Computed values

LDA run on rhombohedral AgGaPd2Sc4 (space group R-3m), neutral Ag vacancy defect (Vac_Ag), 32-atom cell finished: density of states within about 0.4 eV of the Fermi energy = 0.826 states/eV per atom
r2SCAN+rVV10 run on tetragonal Au3PtZr2 (space group P4mm) finished: density of states within about 0.4 eV of the Fermi energy = 0.366 states/eV per atom
mBEEF run on hexagonal C2GeV4Zn (space group P-6m2) finished: density of states within about 0.4 eV of the Fermi energy = 0.656 states/eV per atom
PBEsol run on tetragonal Hf4MgZr5 (space group P4/mmm), neutral N at an interstitial site (N_i), 40-atom cell finished: density of states within about 0.4 eV of the Fermi energy = 1.157 states/eV per atom
LDA run on cubic AsU (space group Pm-3m) finished: density of states within about 0.4 eV of the Fermi energy = 2.534 states/eV per atom, spin polarisation of the electronic states near the Fermi level = 67.04 %, maximum spin magnetic moment on a single atom = 1.947 Bohr magnetons; vs experiment: AsU (phase not stated): ordered moment 1.93 μB (for U, 78 K, neutron diffraction)
HISS run on Pd12In3Sb (space group P4/mmm), neutral Pd vacancy (site 5 of 5), 32-atom cell finished: density of states within about 0.4 eV of the Fermi energy = 0.318 states/eV per atom
PBEsol run on trigonal In3Pt2 (space group P-3m1), Fe-for-In substitution (Fe_In) (6-fold site), 1 in 18 finished: density of states within about 0.4 eV of the Fermi energy = 0.333 states/eV per atom, spin polarisation of the electronic states near the Fermi level = -26.02 %, net spin magnetization integrated over the cell = 3.643 Bohr magnetons, maximum spin magnetic moment on a single atom = 3.215 Bohr magnetons
LDA run on NbS6Sn2, Sb-for-Sn substitution (Sb_Sn) in a sheet, 1 in 8 finished: density of states within about 0.4 eV of the Fermi energy = 0.225 states/eV per atom
PBEsol run on orthorhombic Hf2Mg3Pd6Ti (space group Cmmm) finished: density of states within about 0.4 eV of the Fermi energy = 0.750 states/eV per atom, highest Γ-point phonon frequency of the simulation cell = 262.3 cm-1
LDA run on tetragonal Mg6TiY (space group P4/mmm), neutral Ti on the Y site (Ti_Y), 32-atom cell finished: density of states within about 0.4 eV of the Fermi energy = 0.975 states/eV per atom, spin polarisation of the electronic states near the Fermi level = 0.89 %, net spin magnetization integrated over the cell = 4.114 Bohr magnetons, maximum spin magnetic moment on a single atom = 0.605 Bohr magnetons
HISS run on tetragonal GaGe3Ir4Y2 (space group P-4m2), neutral Ga on the Ir site (Ga_Ir) (site 2 of 3), 30-atom cell finished: density of states within about 0.4 eV of the Fermi energy = 0.390 states/eV per atom
PBEsol run on Hf2NbSb (space group P4/mmm), Ta substituting for Nb, 1 in 8 finished: density of states within about 0.4 eV of the Fermi energy = 0.662 states/eV per atom
r2SCAN run on monoclinic CaN8Sr3Zr4 (space group C2/m) finished: density of states within about 0.4 eV of the Fermi energy = 0.156 states/eV per atom
HSE06 run on ScTi2InC (space group P4/mmm) finished: density of states within about 0.4 eV of the Fermi energy = 0.484 states/eV per atom
HSE06+D3(BJ) run on hexagonal MoS8TaV2 (space group P-6m2), Sb-for-S substitution (Sb_S) (site 4 of 4), 1 in 24 finished: density of states within about 0.4 eV of the Fermi energy = 0.197 states/eV per atom, spin polarisation of the electronic states near the Fermi level = -32.90 %, net spin magnetization integrated over the cell = 5.536 Bohr magnetons, maximum spin magnetic moment on a single atom = 1.028 Bohr magnetons
HSE06 run on A15 IrMo3 finished: density of states within about 0.4 eV of the Fermi energy = 0.920 states/eV per atom